Relaxed structures from a DFT study of Sb on B's site in BAs (F-43m)

They can include metastable forms and reference structures, such as a clean host or a free molecule. Learned potentials proposed many of the starting structures, and made any amorphous part.

A periodic cell (As128B127Sb, charge +2), relaxed in HSE06:
256
Lattice="-9.5425 9.5425 9.5425 9.5425 -9.5425 9.5425 9.5425 9.5425 -9.5425" pbc="T T T"
As 8.352 8.352 -8.352
B 4.771 4.771 -4.771
B 7.15 7.151 -4.779
As 3.583 3.583 -3.568
As 10.742 5.915 -3.627
As 5.962 5.963 -3.579
As 8.349 8.349 -3.601
As 5.914 10.742 -3.627
B 9.529 7.091 -2.451
B 7.09 9.529 -2.451
B 14.314 2.383 -2.381
B 7.15 4.763 -2.391
B 11.932 4.755 -2.39
B 4.762 7.151 -2.391
B 4.755 11.933 -2.39
B 2.382 14.315 -2.381
As 3.577 1.191 -1.19
As 8.352 1.19 -1.19
As 13.12 1.19 -1.191
As 1.191 3.578 -1.19
As 5.961 3.571 -1.191
As 10.737 3.568 -1.195
As 8.349 5.941 -1.193
As 3.57 5.961 -1.191
As 5.941 8.349 -1.193
As 1.19 8.352 -1.19
As 3.568 10.738 -1.195
As 1.19 13.12 -1.191
B -0.001 0 0
B 4.77 -0.001 0
B 9.542 -0.001 0
B 14.313 0 0
B 2.378 2.378 -0.001
B 7.155 2.381 -0.001
B 11.928 2.381 0.001
B 4.744 4.744 -0.007
B -0.001 4.771 0
B 9.542 4.755 0
B 7.09 7.09 -0.013
B 2.381 7.156 -0.001
B -0.001 9.542 0
B 4.755 9.542 0
B 2.381 11.928 0.001
B -0.001 14.313 0
As 3.577 -1.192 1.191
As 8.352 -1.191 1.19
As 13.12 -1.191 1.192
As 1.189 1.19 1.191
As 5.963 1.19 1.192
As 10.732 1.19 1.19
As 15.506 1.191 1.191
As -1.192 3.578 1.191
As 3.564 3.564 1.192
As 8.346 3.568 1.196
As 13.123 3.571 1.192
As 5.914 5.915 1.2
As 10.735 5.941 1.193
As 1.19 5.964 1.192
As 3.568 8.346 1.196
As -1.191 8.352 1.19
As 1.19 10.732 1.19
As 5.941 10.735 1.193
As -1.192 13.12 1.192
As 3.57 13.123 1.192
As 1.191 15.506 1.191
As 8.125 8.125 1.417
B 4.772 -2.382 2.383
B 9.541 -2.382 2.387
B 2.385 0 2.382
B 7.163 0.001 2.379
B 11.92 -0.002 2.379
B 16.698 -0.001 2.382
B 0 2.386 2.382
B 4.769 2.383 2.382
B 9.542 2.381 2.387
B 14.311 2.381 2.383
B -2.382 4.772 2.383
B 2.382 4.769 2.382
B 7.151 4.755 2.391
B 11.933 4.763 2.391
B 0 7.163 2.379
B 4.755 7.152 2.391
B -2.382 9.541 2.387
B 2.381 9.543 2.387
B -0.002 11.921 2.379
B 4.762 11.933 2.392
B 2.381 14.312 2.383
B -0.002 16.698 2.382
B 9.555 7.091 2.452
B 7.09 9.555 2.452
As 8.35 -3.571 3.581
As 13.125 -3.569 3.584
As 1.195 -1.196 3.569
As 5.977 -1.193 3.565
As 10.733 -1.191 3.578
As 15.503 -1.192 3.571
As -1.196 1.195 3.569
As 3.58 1.191 3.571
As 8.35 1.19 3.578
As 13.106 1.192 3.565
As 1.191 3.581 3.571
As 5.958 3.568 3.584
As 10.733 3.571 3.581
As 8.341 5.915 3.627
As -1.193 5.978 3.565
As 3.568 5.959 3.584
As 5.914 8.342 3.627
As -3.572 8.35 3.581
As 1.19 8.351 3.578
As -1.192 10.734 3.578
As 3.57 10.734 3.581
As -3.569 13.126 3.584
As 1.191 13.106 3.565
As -1.192 15.503 3.571
B 4.797 0.006 4.745
B 14.286 -0.007 4.745
B 0.006 4.797 4.745
B -0.008 14.287 4.745
B 4.77 -4.772 4.771
B 9.535 -4.745 4.798
B 2.39 -2.391 4.756
B 7.158 -2.382 4.77
B 11.923 -2.384 4.773
B -0.001 0 4.756
B 9.542 0 4.771
B -2.391 2.39 4.756
B 2.39 2.391 4.763
B 7.16 2.383 4.773
B 11.925 2.381 4.77
B 9.548 4.744 4.798
B -4.772 4.771 4.771
B 4.77 4.771 4.772
B -2.382 7.159 4.77
B 2.382 7.16 4.773
B 7.151 7.152 4.787
B -4.745 9.535 4.798
B -0.001 9.542 4.771
B 4.744 9.549 4.798
B -2.384 11.924 4.773
B 2.381 11.925 4.77
As 3.626 -1.201 5.915
As 1.192 1.192 5.942
As -1.201 3.627 5.915
As 8.35 -5.962 5.972
As 5.973 -3.584 5.959
As 10.734 -3.565 5.978
As 8.351 -1.192 5.965
As 13.113 -1.192 5.962
As 5.971 1.191 5.962
As 10.732 1.191 5.965
As 3.578 3.579 5.963
As 8.349 3.564 5.978
As 13.11 3.583 5.959
As -3.584 5.974 5.959
As 1.191 5.971 5.962
As 5.958 5.959 5.974
As 10.733 5.961 5.972
As 3.564 8.35 5.978
As 8.346 8.347 5.974
As -5.962 8.35 5.972
As -1.192 8.351 5.965
As -3.565 10.734 5.978
As 1.191 10.733 5.965
As 5.96 10.734 5.972
As -1.192 13.113 5.962
As 3.583 13.11 5.959
B 2.451 0.013 7.091
B 0.012 2.451 7.091
B 9.541 -7.157 7.161
B 7.158 -4.773 7.161
B 11.923 -4.77 7.159
B 4.786 -2.391 7.152
B 9.54 -2.379 7.164
B 7.16 0 7.156
B 11.923 -0.001 7.156
B 4.779 2.391 7.151
B 9.543 2.378 7.164
B -2.391 4.786 7.152
B 2.39 4.779 7.151
B 7.16 4.769 7.159
B -4.773 7.159 7.161
B 0 7.16 7.156
B 4.769 7.16 7.159
B 9.542 7.156 7.161
B -7.157 9.541 7.161
B -2.379 9.541 7.164
B 2.378 9.543 7.164
B 7.155 9.543 7.161
B -4.771 11.924 7.159
B -0.002 11.924 7.156
As 1.416 -1.417 8.126
As -1.418 1.417 8.126
As 3.626 -3.628 8.342
As 5.973 -1.196 8.347
As 3.6 1.192 8.35
As -3.628 3.627 8.342
As 1.192 3.6 8.35
As -1.196 5.974 8.347
As 8.352 -8.353 8.352
As 5.977 -5.979 8.35
As 8.351 -3.579 8.351
As 8.351 1.19 8.353
As 5.971 3.581 8.351
As -5.979 5.978 8.35
As 3.58 5.971 8.351
As 8.35 5.964 8.352
As -8.353 8.352 8.352
As -3.579 8.351 8.351
As 1.189 8.351 8.353
As 5.963 8.351 8.352
B 7.163 -7.164 9.544
B 4.797 -4.798 9.549
B 7.16 -2.387 9.543
Sb -0.001 0 9.543
B 4.786 0 9.543
B 7.16 2.386 9.542
B 2.451 2.451 9.53
B -4.799 4.798 9.549
B -0.001 4.786 9.543
B 4.797 4.798 9.536
B -7.165 7.164 9.544
B -2.387 7.16 9.543
B 2.385 7.161 9.542
B 7.163 7.164 9.541
B 2.451 -2.452 9.556
B -2.452 2.451 9.556
As 5.971 -3.582 10.734
As 3.6 -1.193 10.736
As 5.973 1.195 10.738
As -1.194 3.6 10.736
As 3.626 3.627 10.743
As -3.582 5.971 10.734
As 1.195 5.974 10.738
As 5.977 5.978 10.735
As 1.416 1.416 10.96
B 4.779 -2.392 11.934
B 4.786 2.39 11.933
B -2.392 4.779 11.934
B 2.39 4.787 11.933
B 7.158 4.772 11.924
B 4.772 7.159 11.924
B 2.451 -0.013 11.994
B -0.014 2.451 11.994
As 5.958 -5.959 13.111
As 3.578 -3.58 13.122
As 1.192 -1.193 13.144
As -1.194 1.192 13.144
As -3.58 3.579 13.122
As -5.96 5.959 13.111
As 3.626 1.2 13.17
As 1.199 3.627 13.17
B 2.39 -2.392 14.322
B -0.001 0 14.329
B -2.392 2.391 14.322
B 2.39 2.39 14.33
As 1.195 1.195 15.517

A periodic cell (As128B127Sb, charge +1, net moment 1 μB), relaxed in HSE06:
256
Lattice="-9.5425 9.5425 9.5425 9.5425 -9.5425 9.5425 9.5425 9.5425 -9.5425" pbc="T T T"
As 8.101 8.101 -8.101
B 9.551 7.09 -7.09
B 7.09 9.551 -7.09
As 8.345 5.915 -5.916
As 5.915 8.345 -5.916
B 4.771 4.771 -4.771
B 7.152 7.152 -4.757
B 9.547 4.742 -4.742
B 4.742 9.547 -4.742
As 3.578 3.579 -3.579
As 8.351 3.563 -3.563
As 13.111 3.583 -3.583
As 5.96 5.96 -3.569
As 10.734 5.961 -3.572
As 8.348 8.348 -3.571
As 3.563 8.351 -3.563
As 5.961 10.734 -3.572
As 3.583 13.112 -3.583
B 4.778 2.39 -2.39
B 9.543 2.377 -2.378
B 14.299 2.391 -2.391
B 2.39 4.778 -2.39
B 7.16 4.769 -2.383
B 11.925 4.774 -2.382
B 4.769 7.161 -2.383
B 9.543 7.157 -2.383
B 2.377 9.544 -2.378
B 7.157 9.543 -2.383
B 4.773 11.925 -2.382
B 2.391 14.299 -2.391
As 3.594 1.194 -1.194
As 8.351 1.19 -1.19
As 13.114 1.195 -1.195
As 1.194 3.594 -1.194
As 5.971 3.582 -1.192
As 10.734 3.578 -1.192
As 3.581 5.971 -1.192
As 8.351 5.965 -1.192
As 1.189 8.352 -1.19
As 5.965 8.351 -1.192
As 3.578 10.734 -1.192
As 1.195 13.114 -1.195
Sb 0 0 0
B 4.782 0 0
B 9.543 0 0
B 14.303 0 0
B 7.16 2.386 -0.001
B 11.925 2.386 0
B 2.453 2.453 -0.009
B 0 4.782 0
B 4.801 4.801 -0.005
B 9.543 4.771 0
B 2.386 7.16 -0.001
B 7.165 7.166 -0.001
B 0 9.543 0
B 4.771 9.543 0
B 2.386 11.925 0
B 0 14.303 0
As 3.594 -1.194 1.194
As 8.351 -1.189 1.189
As 13.114 -1.195 1.195
As 5.971 1.195 1.195
As 10.734 1.19 1.189
As 15.491 1.194 1.194
As -1.194 3.594 1.194
As 3.627 3.628 1.198
As 8.351 3.578 1.191
As 13.114 3.582 1.191
As 1.195 5.972 1.195
As 5.98 5.98 1.191
As 10.734 5.965 1.191
As -1.189 8.352 1.189
As 3.578 8.351 1.191
As 8.353 8.353 1.191
As 1.189 10.734 1.189
As 5.965 10.734 1.191
As -1.195 13.114 1.195
As 3.581 13.115 1.191
As 1.194 15.491 1.194
As 1.442 1.442 1.442
B 4.778 -2.389 2.389
B 9.544 -2.377 2.377
B 14.299 -2.391 2.39
B 7.16 0 2.385
B 11.925 0.001 2.385
B 4.786 2.391 2.39
B 9.542 2.377 2.377
B 14.307 2.39 2.389
B -2.389 4.779 2.389
B 2.391 4.786 2.39
B 7.16 4.774 2.382
B 11.925 4.769 2.382
B 0 7.16 2.385
B 4.773 7.16 2.382
B 9.542 7.157 2.382
B -2.377 9.544 2.377
B 2.377 9.542 2.377
B 7.157 9.542 2.382
B 0.001 11.925 2.385
B 4.769 11.925 2.382
B -2.391 14.299 2.39
B 2.39 14.307 2.389
B 2.453 -0.008 2.453
B -0.008 2.453 2.453
As 3.578 -3.578 3.578
As 8.351 -3.563 3.563
As 13.111 -3.583 3.583
As 1.194 -1.194 3.594
As 5.971 -1.191 3.581
As 10.734 -1.191 3.577
As -1.194 1.194 3.594
As 3.627 1.198 3.627
As 8.351 1.192 3.577
As 13.114 1.192 3.581
As -3.578 3.579 3.578
As 1.198 3.628 3.627
As 5.974 3.583 3.583
As 10.734 3.563 3.563
As -1.191 5.971 3.581
As 3.583 5.974 3.583
As 8.351 5.961 3.572
As -3.563 8.351 3.563
As 1.191 8.351 3.577
As 5.961 8.351 3.572
As -1.191 10.734 3.577
As 3.563 10.734 3.563
As -3.583 13.112 3.583
As 1.191 13.115 3.581
B 9.547 -4.742 4.741
B 9.538 4.742 4.741
B -4.742 9.547 4.741
B 4.742 9.538 4.741
B 4.771 -4.77 4.77
B 2.39 -2.389 4.778
B 7.16 -2.382 4.769
B 11.925 -2.382 4.773
B 0 0 4.782
B 4.801 -0.004 4.8
B 9.543 0 4.771
B -2.389 2.39 4.778
B 2.391 2.391 4.786
B 7.16 2.382 4.773
B 11.925 2.383 4.769
B -4.771 4.771 4.77
B -0.004 4.801 4.8
B 4.772 4.772 4.772
B -2.383 7.161 4.769
B 2.382 7.16 4.773
B 7.153 7.153 4.764
B 0 9.543 4.771
B -2.382 11.925 4.773
B 2.383 11.925 4.769
As 8.345 -5.915 5.915
As 10.74 5.915 5.915
As -5.915 8.345 5.915
As 8.348 8.349 5.948
As 5.915 10.741 5.915
As 5.96 -3.569 5.959
As 10.734 -3.572 5.961
As 3.581 -1.191 5.97
As 8.351 -1.191 5.964
As 1.195 1.195 5.971
As 5.98 1.192 5.979
As 10.734 1.191 5.964
As -1.191 3.582 5.97
As 3.583 3.583 5.973
As 8.351 3.572 5.961
As -3.569 5.96 5.959
As 1.192 5.98 5.979
As 5.964 5.964 5.964
As -1.191 8.351 5.964
As 3.572 8.351 5.961
As -3.572 10.734 5.961
As 1.191 10.734 5.964
B 9.551 -7.089 7.089
B 9.534 7.09 7.089
B 7.089 9.534 7.089
B -7.09 9.551 7.089
B 7.152 -4.756 7.151
B 4.769 -2.382 7.16
B 9.543 -2.382 7.156
B 2.386 0 7.16
B 7.165 -0.001 7.165
B 0 2.386 7.16
B 4.773 2.382 7.16
B 9.542 2.383 7.156
B -2.383 4.769 7.16
B 2.382 4.774 7.16
B 7.153 4.764 7.153
B -4.756 7.152 7.151
B -0.001 7.166 7.165
B 4.764 7.153 7.153
B -2.383 9.543 7.156
B 2.383 9.542 7.156
As 8.101 -8.101 8.1
As -8.101 8.101 8.1
As 5.915 -5.915 8.344
As 8.348 -3.571 8.347
As -5.915 5.915 8.344
As 8.348 5.949 8.348
As -3.571 8.348 8.347
As 5.949 8.349 8.348
As 3.563 -3.563 8.351
As 1.189 -1.189 8.351
As 5.965 -1.191 8.351
As -1.189 1.19 8.351
As 3.578 1.192 8.351
As 8.353 1.191 8.353
As -3.563 3.563 8.351
As 1.191 3.578 8.351
As 5.961 3.572 8.351
As -1.191 5.965 8.351
As 3.572 5.961 8.351
As 1.191 8.353 8.353
B 4.742 -4.742 9.547
B 2.377 -2.377 9.543
B 7.157 -2.382 9.543
B 0 0 9.542
B 4.771 0 9.542
B -2.377 2.377 9.543
B 2.377 2.377 9.541
B 7.157 2.383 9.542
B -4.742 4.742 9.547
B 4.742 4.742 9.538
B 0 4.771 9.542
B 7.09 7.09 9.534
B -2.383 7.157 9.543
B 2.383 7.157 9.542
B 7.089 -7.089 9.551
B -7.089 7.09 9.551
As 5.961 -3.572 10.734
As 3.578 -1.191 10.733
As 1.189 1.19 10.733
As 5.965 1.191 10.734
As -1.191 3.578 10.733
As 3.563 3.563 10.734
As 5.915 5.915 10.74
As -3.572 5.961 10.734
As 1.191 5.965 10.734
B 4.773 -2.382 11.925
B 2.386 0.001 11.925
B 0.001 2.386 11.925
B 4.769 2.383 11.924
B -2.382 4.774 11.925
B 2.383 4.769 11.924
As 3.583 -3.583 13.111
As 1.195 -1.195 13.113
As -1.195 1.195 13.113
As 3.581 1.192 13.114
As -3.583 3.583 13.111
As 1.191 3.582 13.114
B 2.391 -2.391 14.299
B 0 0 14.303
B -2.391 2.391 14.299
B 2.39 2.39 14.306
As 1.194 1.194 15.491

A periodic cell (As128B127Sb), relaxed in HSE06:
256
Lattice="-9.5425 9.5425 9.5425 9.5425 -9.5425 9.5425 9.5425 9.5425 -9.5425" pbc="T T T"
Sb 9.392 9.393 -9.392
As 7.844 7.844 -7.845
B 9.557 7.073 -7.073
B 7.073 9.557 -7.073
As 13.117 5.966 -5.966
As 5.965 13.117 -5.966
As 8.346 5.893 -5.894
As 5.893 8.347 -5.894
B 4.77 4.77 -4.771
B 9.54 9.54 -4.767
B 9.547 4.72 -4.72
B 7.146 7.146 -4.746
B 4.719 9.547 -4.72
As 3.58 3.58 -3.58
As 8.351 3.55 -3.55
As 13.113 3.582 -3.582
As 5.958 5.958 -3.561
As 10.733 5.957 -3.572
As 8.344 8.345 -3.572
As 3.55 8.351 -3.55
As 5.957 10.733 -3.572
As 3.581 13.113 -3.582
B 4.781 2.391 -2.391
B 9.542 2.368 -2.368
B 14.302 2.39 -2.39
B 2.39 4.782 -2.391
B 7.159 4.764 -2.378
B 11.927 4.774 -2.381
B 4.764 7.159 -2.378
B 9.543 7.155 -2.383
B 2.368 9.542 -2.368
B 7.155 9.543 -2.383
B 4.773 11.927 -2.381
B 2.389 14.302 -2.39
As 3.598 1.199 -1.199
As 8.352 1.183 -1.183
As 13.119 1.192 -1.192
As 1.199 3.598 -1.199
As 5.971 3.58 -1.188
As 10.735 3.575 -1.19
As 3.58 5.971 -1.188
As 8.351 5.964 -1.191
As 1.183 8.352 -1.183
As 5.963 8.351 -1.191
As 10.732 8.35 -1.192
As 3.575 10.735 -1.19
As 8.35 10.732 -1.192
As 1.191 13.119 -1.192
B 4.78 0.002 -0.002
B 9.543 -0.004 0.004
B 14.309 -0.003 0.003
B 7.16 2.384 0.003
B 11.927 2.384 0.001
B 2.453 2.454 -0.016
B 0.001 4.781 -0.002
B 4.799 4.799 -0.001
B 9.543 4.77 0.001
B 2.384 7.16 0.003
B 7.164 7.164 -0.001
B -0.004 9.543 0.004
B 4.77 9.543 0.001
B 9.538 9.539 -0.001
B 2.384 11.927 0.001
B -0.003 14.309 0.003
As 3.587 -1.19 1.19
As 8.351 -1.192 1.191
As 13.114 -1.198 1.198
As 5.969 1.195 1.195
As 10.734 1.189 1.192
As 15.504 1.192 1.192
As -1.19 3.587 1.19
As 3.624 3.624 1.194
As 8.351 3.578 1.193
As 13.117 3.578 1.193
As 1.194 5.97 1.195
As 5.979 5.979 1.193
As 10.734 5.964 1.192
As -1.192 8.351 1.191
As 3.578 8.351 1.193
As 8.351 8.351 1.192
As 1.189 10.735 1.192
As 5.964 10.734 1.192
As -1.198 13.114 1.198
As 3.578 13.117 1.193
As 1.192 15.504 1.192
As 1.402 1.402 1.358
B 4.773 -2.386 2.386
B 9.543 -2.379 2.378
B 14.288 -2.397 2.396
B 2.44 0.007 2.434
B 7.158 -0.001 2.386
B 11.926 0 2.387
B 0.007 2.44 2.434
B 4.784 2.393 2.39
B 9.541 2.379 2.38
B 14.311 2.385 2.386
B -2.387 4.773 2.386
B 2.392 4.785 2.39
B 7.16 4.775 2.384
B 11.925 4.769 2.383
B -0.001 7.159 2.386
B 4.775 7.161 2.384
B 9.542 7.156 2.384
B -2.379 9.543 2.378
B 2.379 9.542 2.38
B 7.156 9.542 2.384
B 0 11.926 2.387
B 4.769 11.926 2.383
B -2.397 14.289 2.396
B 2.385 14.311 2.386
As 8.349 -3.563 3.563
As 13.103 -3.584 3.584
As 1.192 -1.192 3.581
As 5.966 -1.191 3.579
As 10.733 -1.191 3.579
As -1.192 1.192 3.581
As 3.617 1.199 3.615
As 8.35 1.192 3.578
As 13.114 1.191 3.585
As 1.199 3.617 3.615
As 5.972 3.584 3.583
As 10.733 3.568 3.568
As -1.192 5.966 3.579
As 3.584 5.973 3.583
As 8.351 5.963 3.576
As -3.563 8.35 3.563
As 1.192 8.35 3.578
As 5.963 8.351 3.576
As -1.191 10.734 3.579
As 3.568 10.733 3.568
As -3.585 13.104 3.584
As 1.191 13.114 3.585
B 9.543 -4.743 4.743
B -4.744 9.544 4.743
B 4.769 -4.769 4.769
B 2.385 -2.386 4.774
B 7.158 -2.382 4.767
B 11.92 -2.383 4.778
B 4.792 -0.003 4.793
B 9.541 0.001 4.772
B -2.386 2.385 4.774
B 2.389 2.39 4.782
B 7.159 2.383 4.773
B 11.923 2.385 4.769
B 9.539 4.75 4.75
B -4.769 4.769 4.769
B -0.003 4.792 4.793
B 4.773 4.773 4.773
B -2.382 7.158 4.767
B 2.383 7.159 4.773
B 7.156 7.156 4.769
B 0 9.541 4.772
B 4.749 9.539 4.75
B -2.383 11.92 4.778
B 2.385 11.924 4.769
As 8.348 -5.919 5.919
As 10.741 5.927 5.925
As -5.919 8.348 5.919
As 5.927 10.742 5.925
As 5.96 -3.57 5.958
As 10.73 -3.571 5.962
As 3.578 -1.194 5.968
As 8.349 -1.191 5.964
As 1.191 1.192 5.966
As 5.974 1.19 5.975
As 10.732 1.193 5.967
As -1.194 3.578 5.968
As 3.581 3.582 5.971
As 8.349 3.574 5.964
As -3.57 5.96 5.958
As 1.19 5.975 5.975
As 5.965 5.966 5.968
As -1.191 8.349 5.964
As 3.574 8.349 5.964
As 8.352 8.353 5.955
As -3.572 10.731 5.962
As 1.192 10.732 5.967
B 9.558 -7.089 7.089
B 7.152 -4.758 7.15
B 9.549 7.109 7.102
B -4.758 7.152 7.15
B 7.108 9.55 7.102
B -7.089 9.559 7.089
B 4.769 -2.383 7.159
B 9.54 -2.383 7.158
B 2.384 -0.002 7.158
B 7.162 -0.001 7.163
B -0.002 2.384 7.158
B 4.773 2.381 7.158
B 9.541 2.385 7.158
B -2.383 4.769 7.159
B 2.381 4.774 7.158
B 7.156 4.768 7.157
B -0.001 7.163 7.163
B 4.768 7.156 7.157
B -2.383 9.54 7.158
B 2.385 9.541 7.158
As 8.184 -8.141 8.141
As -8.141 8.184 8.141
As 5.927 -5.926 8.343
As 8.347 -3.573 8.348
As 3.575 1.19 8.35
As 1.19 3.575 8.35
As -5.926 5.927 8.343
As -3.573 8.347 8.348
As 3.568 -3.568 8.352
As 5.964 -1.192 8.35
As 8.35 1.192 8.353
As -3.568 3.568 8.352
As 5.957 3.572 8.352
As -1.192 5.964 8.35
As 3.571 5.957 8.352
As 8.35 5.962 8.35
As 1.192 8.35 8.353
As 5.961 8.35 8.35
B 7.108 -7.102 9.535
B 4.749 -4.75 9.546
B 2.379 -2.38 9.543
B 7.156 -2.384 9.543
B 4.77 -0.001 9.542
B -2.38 2.379 9.543
B 2.368 2.368 9.542
B 7.155 2.383 9.542
B -4.75 4.75 9.546
B 4.719 4.72 9.538
B -0.001 4.77 9.542
B -7.102 7.109 9.535
B 7.073 7.073 9.528
B -2.384 7.156 9.543
B 2.383 7.155 9.542
As 5.963 -3.576 10.734
As 3.578 -1.193 10.733
As 1.183 1.183 10.733
As 5.963 1.191 10.733
As -1.193 3.578 10.733
As 3.55 3.55 10.734
As 5.893 5.893 10.738
As -3.576 5.963 10.734
As 1.191 5.964 10.733
B 4.775 -2.385 11.924
B 2.384 -0.003 11.925
B -0.003 2.384 11.925
B 4.764 2.377 11.925
B -2.385 4.775 11.924
B 2.377 4.764 11.925
As 3.584 -3.583 13.112
As 1.194 -1.196 13.115
As -1.196 1.195 13.115
As 3.58 1.188 13.114
As -3.583 3.584 13.112
As 1.188 3.58 13.114
B 2.392 -2.39 14.3
B 0.001 0.002 14.304
B -2.391 2.392 14.3
B 2.39 2.391 14.303
As 1.199 1.199 15.487
